Within HSE, AlPd$_{2}$Rh [P4/mmm] is found to have a bulk modulus of 198 GPa.

BiNaSrZn [F-43m] was studied in GGA-PBEsol, where its bulk modulus equals 28 GPa.

Within PET-OMat-S (machine-learned potential), As$_{4}$Fe$_{3}$IrRb$_{2}$ [C222] is found to have a bulk modulus of 40 GPa.

Al$_{2}$CdSe$_{6}$Zn$_{2}$ [P1] was studied in SevenNet-0 (machine-learned potential), where its bulk modulus equals 33 GPa.